Calculated properties

BaAu2Ga2 (space group P4/nmm), In substituting for Ga (4-fold site), 1 in 16 / MACE-MPA-0 (machine-learned potential) (remark: doubtful) / substitution energy: 0.10 eV
Ga2BP3 (space group P3m1), neutral B vacancy (site 1 of 2), 48-atom cell / hybrid DFT (HSE06) (remark: doubtful) / calculated widest gap near the Fermi level: 0.246 eV / net spin moment of the cell: 1 μB